{"formula": "gas-phase dissociative ionization e⁻ + SnH(vinyl) → SnH + C2H3⁺ + 2 e⁻", "xc": "PBE0-D3(BJ)//ωB97X-D3(BJ)", "remark": "not checked against measurements", "thermodynamic threshold energy at 0 K [eV]": 11.36}
{"formula": "gas-phase dissociative ionization e⁻ + iBu → C3H6 + CH3⁺ + 2 e⁻", "case": "parent molecule: isobutyl radical", "xc": "ωB97M-V//ωB97X-D3(BJ)", "remark": "not checked against measurements", "thermodynamic threshold energy at 0 K [eV]": 10.66}